1. (Ba, Zr) co-substituted perovskite SrTiO3 (4 Ba on Sr sites and 4 Zr on Ti sites per 8 formula units), one quasirandom arrangement, vanishing stress tensor, sp. gr. P1, pseudocubic directions labeled so that a ≤ b ≤ c: LDA (remark: the same calculation in PBEsol on the r2SCAN+rVV10 structure missed its lab check) ion-clamped dielectric constant in the a direction 5.36, high-frequency dielectric constant along b 5.29, ε∞ along c 5.34
2. anatase-phase TiO2 with 1 In substituted for Ti and 1 Li inserted interstitially in a cell of 16 formula units, Pmm2 symmetry, lowest in energy of the configurations tested, relaxed at zero stress, axes as in ideal anatase (a ≤ b): LDA (remark: the same calculation in PBEsol on the r2SCAN+rVV10 structure missed its lab check; functionals give different space groups) ion-clamped dielectric constant in the a direction 6.65, high-frequency dielectric constant along b 6.57, ε∞ along c 6.03
3. Er-substituted CaTiO3 perovskite (2 Er replacing Ti, 1 O vacancy, 8-f.u. cell), lowest-energy configuration found, zero stress, space group P1, pseudocubic axes with a ≤ b ≤ c: PBEsol on r2SCAN+rVV10 geometries (remark: this method missed its lab check) ion-clamped dielectric constant in the a direction 5.06, high-frequency dielectric constant along b 4.97, ε∞ along c 4.78
4. rock-salt BaO supercell with 1 of its 16 Ba atoms replaced by Ca, R3m, cell relaxed at zero pressure, pseudocubic frame with a ≤ b ≤ c: PBEsol (remark: the same calculation in PBEsol on the r2SCAN+rVV10 structure missed its lab check) ion-clamped dielectric constant in the a direction 4.28, high-frequency dielectric constant along b 4.28, ε∞ along c 4.28
5. Zn-substituted BaTiO3 perovskite (1 Zn replacing Ti, 1 O vacancy, 8-f.u. cell), zero-stress geometry with Cm symmetry, lowest-energy atomic arrangement found, axes chosen so that apc ≤ bpc ≤ cpc: PBEsol on r2SCAN+rVV10 geometries (remark: this method missed its lab check) ion-clamped dielectric constant in the a direction 5.85, high-frequency dielectric constant along b 5.85, ε∞ along c 5.49
6. anatase polymorph of TiO2 with 3 Sb and 1 Li incorporated substitutionally at Ti sites for every 16 formula units, lowest in energy of the arrangements tried, cell shape and volume relaxed, space group C2, parent anatase cell axes with a ≤ b: PBEsol on r2SCAN+rVV10 geometries (remark: this method missed its lab check) ion-clamped dielectric constant in the a direction 5.78, high-frequency dielectric constant along b 5.78, ε∞ along c 5.54
7. (La, Sc) co-substituted perovskite BaTiO3 (2 La on Ba sites and 2 Sc on Ti sites per 8 formula units), monoclinic Cm, one special quasirandom structure, stress-free, pseudocubic axes a ≤ b ≤ c: LDA (remark: the same calculation in PBEsol on the r2SCAN+rVV10 structure missed its lab check) ion-clamped dielectric constant in the a direction 5.90, high-frequency dielectric constant along b 5.81, ε∞ along c 5.81
8. RP Sr5Hf4O13, Cmc21 symmetry, no applied stress, a ≤ b in the frame of the ideal RP cell: LDA (remark: the same calculation in PBEsol on the r2SCAN+rVV10 structure missed its lab check) ion-clamped dielectric constant in the a direction 4.34, high-frequency dielectric constant along b 4.34, ε∞ along c 4.30
9. In/F co-substituted rutile TiO2 (1 Ti-site In and 1 O-site F per 16 f.u.), lowest-energy configuration found, relaxed to zero stress, space group Cm, parent rutile axes with a ≤ b: PBEsol on r2SCAN+rVV10 geometries (remark: this method missed its lab check) ion-clamped dielectric constant in the a direction 6.89, high-frequency dielectric constant along b 6.89, ε∞ along c 8.21
10. coherent periodic TiO2/HfO2 multilayer in the anatase structure with (001)-oriented layers, period of 2 + 1 cation planes, relaxed to zero stress, C2/c symmetry, axes a ≤ b referred to the ideal anatase cell: LDA (remark: the same calculation in PBEsol on the r2SCAN+rVV10 structure missed its lab check) ion-clamped dielectric constant in the a direction 5.81, high-frequency dielectric constant along b 5.81, ε∞ along c 5.29
11. Ruddlesden-Popper Sr4Hf3O10, (001) film at -2% biaxial strain, space group P21/c, the ideal Ruddlesden-Popper cell's axes a ≤ b: PBEsol on r2SCAN+rVV10 geometries (remark: this method missed its lab check; the Ruddlesden-Popper cell can't hold tilts that may lower it) ion-clamped dielectric constant in the a direction 4.28, high-frequency dielectric constant along b 4.28, ε∞ along c 4.35
12. perovskite-type BaTiO3/BaZrO3 superlattice with (111) interfaces, 3 and 1 cation planes in turn, stress-free, space group Cm, pseudocubic axes a ≤ b ≤ c: LDA (remark: the same calculation in PBEsol on the r2SCAN+rVV10 structure missed its lab check; functionals give different space groups) ion-clamped dielectric constant in the a direction 6.08, high-frequency dielectric constant along b 6.08, ε∞ along c 6.01
13. perovskite NaTaO3, (110) film at 0% biaxial strain, space group P-1, pseudocubic axes a ≤ b: PBEsol on r2SCAN+rVV10 geometries (remark: this method missed its lab check) ion-clamped dielectric constant in the a direction 5.26, high-frequency dielectric constant along b 5.28, ε∞ along c 5.27
14. rock-salt MgO with 1 B for Mg and 1 N for O in 16 formula units, lowest arrangement found, stress-free, space group Cm, pseudocubic axes a ≤ b ≤ c: PBEsol on r2SCAN+rVV10 geometries (remark: this method missed its lab check) ion-clamped dielectric constant in the a direction 3.26, high-frequency dielectric constant along b 3.24, ε∞ along c 3.24
15. perovskite SrZrO3 supercell of 8 formula units with 1 Zr vacancy and 2 O vacancies, lowest-energy configuration found, zero stress, space group P1, pseudocubic axes with a ≤ b ≤ c: LDA (remark: the same calculation in PBEsol on the r2SCAN+rVV10 structure missed its lab check; the perovskite cell is partly reconstructed) ion-clamped dielectric constant in the a direction 4.19, high-frequency dielectric constant along b 4.21, ε∞ along c 4.17
16. (Bi, Sc) co-substituted perovskite SrTiO3 (2 Bi on Sr sites and 2 Sc on Ti sites per 8 formula units), single quasirandom supercell relaxed to zero stress, Cc, pseudocubic axes ordered a ≤ b ≤ c: PBEsol (remark: the same calculation in PBEsol on the r2SCAN+rVV10 structure missed its lab check) ion-clamped dielectric constant in the a direction 5.87, high-frequency dielectric constant along b 5.75, ε∞ along c 5.75